Calculated properties

With r²SCAN+rVV10, we obtain for trigonal KScSeS(01-12) surface [P3m1, No. 156] a specific surface energy of 0.55 J m⁻².